Simulation summary

Task: estimate the r2SCAN+rVV10//rev-vdW-DF2 result for the reaction AlH(CH3)2* → Al(CH3)2* + H* on Al-terminated θ-CuAl2(001) precovered with 1.1 iPr-amd per nm² (1.83 nm² cell, iPr-amd: N,N'-diisopropylacetamidinate) (remark: the same calculation in rev-vdW-DF2 missed its lab check on clean surfaces' barriers).
Answer: activation barrier from the adsorbed reactant 0.66 eV, reverse activation barrier from the separately adsorbed products 0.23 eV and energy of the transition state relative to the gas-phase reactant -1.09 eV

Q: What does rev-vdW-DF2 give for the band of the symmetric Mo-C stretch of C bonded to three Mo, O and W (mixed with the skeletal bend at C bonded to three Mo, O and W; the higher in wavenumber of 2 such; one mode per cell) at the reacting site after the step W(CO)6 → W(CO)5* + CO* on Mo(110) with no preadsorbed species (slab model with a cell area of 1.1 nm²) (remark: not checked against measurements; the product may have lower forms)?
A: The infrared intensity (per cell, field normal to the surface) is 8.5 km/mol.

Task: estimate the r2SCAN ΔSCF on r2SCAN+rVV10 geometries result for an F atom (bonded to Ge of the surface; F-surface Ge 1.80 Å) of reacted XeF2 (split into Xe (with no bond to the surface) and 2 × F (on Ge)) on Ge(100)-(2×1), with one H on each dimer atom (coverage 0.78 per nm²) (remark: its lab check passed, but had no case like this; other products may be lower).
Answer: core-level F 1s binding energy (from the vacuum level of the adsorbate-free surface, calibrated to one measured line) 688.60 eV

Q: What does PBE0-D3(BJ)/SMD//B3LYP-D4 give for TaO(OH)2-OTaO(OH)2 + NH2OH(aq) (Ta–O cleavage, attack via the etchant's O, Ta2O5 cluster model) (explicit solvation by 3 further H2O, 1 mol dm⁻³ etchant, mechanism in which the metal first coordinates the new ligand) (remark: this method missed its lab check; the metal has fewer neighbors than in many solids, so may react far more easily than its film; the metal may hold too few waters; ωB97M-V's barriers on metals are below measured ones; forms with a further bridge, which can be much lower, were left out)?
A: The Gibbs energy barrier at 25 °C (largest rise from the reactants or any minimum reached first) is 56.6 kJ/mol and the log10 of the Eyring rate per bond in s⁻¹ (25 °C, 1 mol/L of etchant) is 2.9.

Q: What does r2SCAN meta-GGA give for a defect pair of a carbon vacancy and an aluminum-on-silicon substitution (VC–AlSi) in 4H-silicon carbide [P63mc, no. 186] (4H polytype, charge -1, on the C site with 4 Si at 1.88 to 1.90 Å and the Si site with 4 C at 1.88 to 1.89 Å, atom: Al with 3 C at 1.97 to 2.04 Å, part of the defect) (remark: the ground state's spin is unsure; the vacancy's electrons may be shared out unevenly)?
A: The Bader charge of Al (ground state) is 2.17 e.

Q: What does harmonic transition-state theory on RPBE//rev-vdW-DF2 give for Hf(NH)Cl3* dissociation to Hf(NH)Cl2* + Cl* on the HfN(100) surface exposing both Hf and N?
A: The log10 of the forward rate constant in s⁻¹ (200 °C) is 4.2, the log10 of the forward rate constant in s⁻¹ (300 °C) is 5.7, the log10 of the forward rate constant in s⁻¹ (400 °C) is 6.8 and the log10 of the backward rate constant in s⁻¹ (300 °C, per site at unit coverages) is 9.3.

Task: estimate the PBEsol on r2SCAN geometries result for dissolved Fe in Ta [Im-3m] (remark: the same calculation in r2SCAN missed its lab check).
Answer: equilibrium activation energy of diffusion as an interstitial, from its most stable site 2.85 eV

Task: estimate the r2SCAN+rVV10 result for a surface F atom (bonded to Hf, and to Al of the adsorbate; 0.4 Å below the adsorbate-free surface's top heavy atom) beside reacted AlHMe2 (split into CH3Al (on F) and CH4 (with no bond to the surface)) on fluorinated monoclinic HfO2(-111) surface (18.3 F/nm²) (coverage 0.76 × 10¹⁴ cm⁻²) (remark: the surface is metastable, as it has a lower form; other products may be lower).
Answer: bond length F-Hf 2.24 Å and bond length F-Al (to the adsorbate) 1.73 Å

Q: What does TASK give for an H interstitial near the interface of pseudomorphic In0.5Ga0.5As with InP(001) (7.0 Å from interface 1 on the InP side, binds 1 P when charged +1 and 1 In when charged -1) (remark: one site in one model; shallow levels aren't counted; its depth differs with its charge)?
A: The stable charge with the Fermi level at the VBM of In0.5Ga0.5As is 1 e and the stable charge with the Fermi level at the CBM of In0.5Ga0.5As is -1 e.

Task: estimate the HSE06 hybrid DFT result for a palladium-on-indium substitution (PdIn) in bixbyite indium(III) oxide [Ia-3, no. 206] (charge 0, spin 1/2, on the In site with 6 O at a mean 2.18 Å, about Ci symmetry, nucleus: O with 1 Pd at 2.06 Å and 3 In at 2.18 to 2.24 Å, 2.06 Å from the atom with the most spin, mean of 2 alike).
Answer: net p spin on the atom (in its PAW sphere) 0.011 electrons

Q: What does r2SCAN+rVV10 give for a surface Zn atom (bonded to 4 O; 1.3 Å below the adsorbate-free surface's top heavy atom; one of 2 alike) beside the adsorbed product of the step O-SnMe3* + H2O → O-SnMe2(OH)* + CH4 (earlier: SnMe4 binds at O-H and loses Me as CH4) on hydroxylated (0001) surface of wurtzite ZnO with 5.6 bridging OH groups per nm² (coverage 0.92 × 10¹⁴ cm⁻²) (remark: the slab has an unscreened polarization field; the product may have lower forms)?
A: The shortest bond length Zn-O is 1.97 Å and the longest bond length Zn-O is 2.05 Å.

Q: What does rev-vdW-DF2 give for the reaction 5 AlH3(N(CH3)3)(g) + ZrI4(g) → ZrAl3(s) + 2 AlHI2(g) + 5 N(CH3)3(g) + 13/2 H2(g) (remark: this method missed its lab check, putting depositions too far uphill)?
A: The electronic reaction energy is 0.34 eV, the reaction free energy with each gas at 1 bar (200 °C) is -4.41 eV, the reaction free energy with each gas at 1 bar (300 °C) is -5.32 eV and the reaction free energy with each gas at 1 bar (400 °C) is -6.24 eV.

Q: What does G0W0@ωB97X-D3(BJ)//ωB97X-D3(BJ) give for gaseous TeHBr (name: bromohydridotellurium) (remark: not checked against measurements)?
A: The binding energy of occupied level 2 (counted from the highest, with levels of like energy grouped) is 10.8 eV, the binding energy of occupied level 3 (counted from the highest, with levels of like energy grouped) is 11.5 eV, the binding energy of occupied level 4 (counted from the highest, with levels of like energy grouped) is 12.2 eV, the binding energy of occupied level 5 (counted from the highest, with levels of like energy grouped) is 13.5 eV, the binding energy of occupied level 6 (counted from the highest, with levels of like energy grouped) is 20.1 eV and the binding energy of occupied level 7 (counted from the highest, with levels of like energy grouped) is 24.5 eV.

Task: estimate the r2SCAN+rVV10 result for bare Au(100) following chlorine adsorption, 0.7 × 10¹⁴ cm⁻² Cl added (in-plane supercell area: 1.34 nm2).
Answer: number of broken back bonds in the cell 0

Q: What does B3LYP-D4/C-PCM with 12 explicit outer waters give for aqueous [Ni(HO2)(H2O2)(O2)(H2O)3] (octahedral, quartet, ligand bound by 2 O and 1 OH, protonated at O ×2 and coordinated O; ligand, in any protonation state: peroxide) (remark: a ligand is largely a radical, so the oxidation state is only formal)?
A: The mean bond length from Ni to the ligand's O is 2.037 Å, the mean bond length from Ni to the ligand's OH is 2.194 Å, the mean bond length from Ni to water is 2.108 Å, the number of hydrogen bonds donated to the outer waters is 7 and the number of hydrogen bonds accepted from the outer waters is 5.

Task: estimate the HSE06 on r2SCAN geometries result for an In atom (neighbours O at 2.09, 2.12, 2.18 and 2.24 Å; H at 2.09 Å; nearest metal Zn at 3.11 Å; 2.09 Å from the defect) at an O vacancy with one H 2.0 Å away (charge 0; as H on metal; the missing O was bonded to 2 In and 2 Zn; the metals nearest to the vacant site are In at 2.1 Å, In at 2.2 Å, Zn at 2.2 Å, Zn at 2.4 Å and Zn at 3.4 Å) in amorphous In-Ga-Zn-O (In:Ga:Zn = 2:1:1) (remark: a learned potential made the glass; it may ionize in a larger cell; this form is never the stable one in HSE06).
Answer: net s spin on the atom (in its PAW sphere) 0.022 electrons, net p spin on the atom (in its PAW sphere) 0.023 electrons and net d spin on the atom (in its PAW sphere) 0.007 electrons

Task: estimate the PBEsol ΔSCF on r2SCAN geometries result for N on O's site next to N on O's site in Si2N2O [Cmc21] (charge +2, atom: Si with 4 N at 1.68 to 1.95 Å, 1.9 Å from the defect) (remark: such values missed their lab check; the frozen core may make Si's shifts 10 to 20% too large; less sure, as charge may have moved towards the hole).
Answer: core-level Si 2p binding-energy shift (relative to the perfect crystal) 1.40 eV

Task: estimate the r2SCAN+rVV10 on rev-vdW-DF2 geometries result for an ordered monolayer of the amine C4H11N (R-NH2 → RNH2*, R = butyl) on pristine (001) facet of monoclinic-phase ZrO2 (remark: not checked against measurements; the surface may rebuild to a lower form; a small difference, which magnifies errors; at one density or more, includes a rearrangement of the surface).
Answer: reaction energy per added molecule (on going from 2.48 to 3.73 per nm², negative if favourable) -1.5 eV

Task: estimate the HSE06 (relaxed in HSE06) result for interstitial H in non-crystalline Ga-Zn oxide of metal ratio Ga:Zn = 1:5 (remark: a learned potential made the glass; the activation energy is too high, to judge by measurements).
Answer: standard deviation over samples of the long-range migration barrier from the deepest site (charge +1) 0.24 eV

Task: estimate the HSE06 hybrid DFT result for oxygen vacancy in amorphous In–Hf–O (In:Hf = 5:1) (average of 5 sites, O surrounded by 3 In + 1 Hf) (remark: a learned potential made the glass; not checked against measurements; the RPA puts such levels lower in energy; leaves out sites that trap nothing; some of its traps are shallow in r2SCAN, and may ionise in a larger cell).
Answer: transition level below conduction band (+2/0, with both charges kept at one site) -0.23 eV

Q: What does HSE06 hybrid DFT give for an iron-on-titanium substitution (FeTi) in rutile titanium dioxide (spin magnetic moments of 3 and 4 μB in charge states +1 and 0, respectively) (remark: one charge is never the lowest (negative U); the spin is unsure; depends on the cell's size)?
A: The mass-weighted displacement ΔQ between the charge states (+1/0) is 3.04 amu^½ Å and the largest displacement of an atom between the charge states (+1/0) is 0.20 Å.

Task: estimate the optB88-vdW//rev-vdW-DF2 result for the surface reaction CH3CH(CH3)N_ads → CH3C(CH3)N_ads + H_ads on NiSi(010) terminated by both Ni and Si atoms (axis convention b < a < c) (remark: the same calculation in rev-vdW-DF2 missed its lab check).
Answer: activation barrier from the adsorbed reactant 1.03 eV

Task: estimate the HSE06 on r2SCAN geometries result for a Ga atom (neighbours O at 1.82, 1.85, 1.86 and 1.87 Å; nearest metal Ga at 3.05 Å; 5.21 Å from the defect) at an O vacancy holding one H (charge 0; as H on metal; the missing O was bonded to 4 Ga; nearest metals Ga at 1.7 Å, Ga at 2.2 Å, Ga at 2.2 Å, Ga at 2.3 Å and Ga at 3.4 Å) in Ga2O3 in the amorphous phase (remark: not checked against measurements; a learned potential made the glass; this method's Ga and In couplings were 30 to 70% too small in two measured radicals; the isotropic part lacks core polarization; this form is never the stable one in HSE06).
Answer: isotropic ⁶⁹Ga hyperfine coupling 82.0 MHz, principal ⁶⁹Ga hyperfine value (smallest in size) 80.0 MHz, principal ⁶⁹Ga hyperfine value (middle in size) 80.0 MHz and principal ⁶⁹Ga hyperfine value (largest in size) 86.0 MHz

Q: What does r2SCAN+rVV10 give for zinc-blende-type AlN alloyed with Li and Ti at cation fractions of 2.08% and 4.17%, respectively (fully relaxed Al45Ti2LiN48 supercell, one special quasi-random structure)?
A: The effective coordination number of N is 4.0 and the mean bond length of N is 1.893 Å.

Q: What does r2SCAN meta-GGA give for a defect pair of an oxygen vacancy and a silicon-on-yttrium substitution (VO–SiY) in C-type yttria (q = +3, 6-fold coordinated Y site, host Y–O bond lengths 2.25–2.33 Å)?
A: The Bader charge of O (one atom 3.3 Å from the defect's centre) is -1.48 e, the Bader charge of O (one atom 3.4 Å from the defect's centre) is -1.42 e, the Bader charge of O (mean over 2 atoms 3.7 Å from the defect's centre) is -1.46 e, the Bader charge of O (one atom 4.0 Å from the defect's centre) is -1.46 e, the Bader charge of O (one atom 4.3 Å from the defect's centre) is -1.46 e and the Bader charge of O (one atom 4.5 Å from the defect's centre) is -1.45 e.

Task: estimate the r2SCAN meta-GGA result for Mg solute atom in the Σ9 (221)/[1-10] symmetric tilt GB of face-centred cubic Rh (energetically preferred site, 0.87 nm² of boundary area per solute atom).
Answer: shortest Mg-Rh distance from the solute 2.69 Å, Bader charge of the Mg solute 1.62 e and Voronoi volume of the Mg solute 14.2 Å³

Q: What does r2SCAN+rVV10 give for Ta substituting for Hf next to a S vacancy in free-standing monolayer 1T-HfS2 (remark: depends on the cell's size; not checked against measurements)?
A: The formation energy when neutral (from bcc Ta, hcp Hf and α-S) is 6.04 eV.

Task: estimate the r2SCAN ΔSCF on r2SCAN+rVV10 geometries result for a C atom (in a molecule with no bond to the surface; bonded to 3 H and C; one of 2 alike) of intact adsorbed iPrOH on Si(100)-(2×1), with one OH and one H on each dimer, and every OH on the same side of the row (coverage 0.85 per nm²) (remark: not checked against measurements; the surface is metastable, as it has a lower form).
Answer: core-level C 1s binding-energy shift (relative to C bonded to 3 H and C in gaseous iPrOH, a mean over 2 such atoms) -1.27 eV, initial-state part of the C 1s shift (relative to C bonded to 3 H and C in gaseous iPrOH, a mean over 2 such atoms) -0.03 eV and final-state (screening) part of the C 1s shift (relative to C bonded to 3 H and C in gaseous iPrOH, a mean over 2 such atoms) -1.24 eV

Task: estimate the HSE06 hybrid DFT result for a regular Ge-Ge bond near the interface of GeO2 on Ge(001) after nitridation of the GeO2, with 2 H atoms added (depth in Ge = 1.1 Å, relative to interface 2) (remark: one site in one model; the passivant doesn't stay bonded at the defect; its depth differs with its charge).
Answer: net spin moment (charge state +2) 0.00 μB

Task: estimate the rev-vdW-DF2//r2SCAN+rVV10 result for the reaction 1/2 F2(g) → F(surface) on bare Ru(10-10) following fluorine adsorption, 13.1 × 10¹⁴ cm⁻² F added (in-plane supercell area: 0.92 nm2) (remark: r2SCAN+rVV10 missed its lab check; r2SCAN+rVV10's magnetism here may be an artefact).
Answer: mean reaction energy (from zero up to this coverage) -2.99 eV and mean reaction energy (from 8.7 per nm² up to this coverage) -2.70 eV

Q: What does DD-PBE0 on HSE06 geometries give for an iron-on-silicon substitution (FeSi) in zinc blende SiGe (an ordered alloy, charge -2, spin 2, about Td symmetry, nucleus: Ge with 4 Si at 2.40 Å, 8.21 Å from the atom with the most spin, mean of 24 alike)?
A: The net spin on the atom (in its Voronoi cell) is -0.003 electrons.

Task: estimate the DD-PBE0 on HSE06 geometries result for Sc on Hf's site in HfZrO4 [Pc] (polar orthorhombic phase, Hf and Zr in alternate (001) planes, charge 0, spin 1/2, about C1 symmetry, nucleus: Zr with 7 O at 2.02 to 2.27 Å, 2.27 Å from the atom with the most spin) (remark: a lower, rearranged state exists; the isotropic part lacks core polarization).
Answer: axial ⁹¹Zr hyperfine coupling b (A∥ = a + 2b) 0.29 MHz